Within LDA, Ga6P2As3Sb (P-4m2, No. 115) is found to have a volume of 22 Å³/atom.
Within r²SCAN, In2LiAgSe4 (I-4, No. 82) is found to have a lowest optical phonon frequency at Γ (imaginary shown as negative) of 40.67 cm-1.
Within optB86b-vdW, AgCsI2 (P4/nmm, No. 129) is found to have a calculated E_gap of 1.3 eV.
ZnRu2Ti3 (P4/mmm, No. 123) was studied in GGA-PBEsol, where its E_form equals -0.6 eV atom⁻¹.